{"compound": "F-terminated β-Ga₂O₃(010) (11.6 F/nm²)", "system": "ligand transfer F* + AlCl2(CH3) → Cl* + AlFCl(CH3), which hands Cl to a top Ga atom (originally bonded to 3 F and 2 O), 1.37 nm² cell", "method": "r2SCAN+rVV10", "remark": "the surface is metastable, as it has a lower form", "Cl-Ga separation at the saddle point (bond formed in the reaction) [angstrom]": 2.22, "Al-F separation at the saddle point (bond formed in the reaction) [angstrom]": 2.30, "r(Al-Cl) at the TS, bond broken [angstrom]": 2.48, "r‡(F-Ga), shorter of two cleaved bonds [angstrom]": 2.02, "F-Ga distance at the transition state, a bond that the reaction breaks, longer of two [angstrom]": 2.13, "lower bound on the imaginary frequency of the first-order saddle point [cm^-1]": 98}